Within rev-vdW-DF2, MoWO$_4$Cl$_4$ (space group Pm) is found to have a WO$_2$Cl$_2$–MoO$_2$Cl$_2$ mixing energy (Pmc21 endmembers as reference) of 2.392 meV/atom.